## vacant O site in amorphous InGaZnO4 (270 K/ps quench), 168-atom sample no. 8
HSE06 + transition-state theory with r²SCAN prefactors results
remark: a learned potential made the glass; not checked against measurements; corrected for the glass's own relaxation
activation energy for defect diffusion (charge +2, 100–400 °C): 1.13 eV

## H_i in a-In-Sn-O (In:Sn = 9:1), 153-atom sample no. 4
DD-PBE0 + transition-state theory with r²SCAN prefactors results
remark: a learned potential made the glass; the activation energy is too high, to judge by measurements on In-Ga-Zn oxides
activation energy for defect diffusion (charge +1, 100–400 °C): 0.96 eV
base-10 logarithm of the diffusivity prefactor D0 in cm²/s in the +1 charge state, 100–400 °C: -2.8

## amorphous Ga2O3 with an O vacancy, 180-atom sample no. 1
HSE06 (relaxed in HSE06) + transition-state theory with r²SCAN prefactors results
remark: a learned potential made the glass; not checked against measurements
activation energy for defect diffusion (charge +2, 100–400 °C): 2.05 eV
base-10 logarithm of the diffusivity prefactor D0 in cm²/s in the +2 charge state, 100–400 °C: -0.3

## H_i in a-In-Si-O (In:Si = 14:1), 152-atom sample no. 6
r²SCAN + transition-state theory results
remark: a learned potential made the glass; the activation energy is too high, to judge by measurements on In-Ga-Zn oxides
activation energy for defect diffusion (charge +1, 100–400 °C): 1.34 eV
base-10 logarithm of the diffusivity prefactor D0 in cm²/s in the +1 charge state, 100–400 °C: -1.5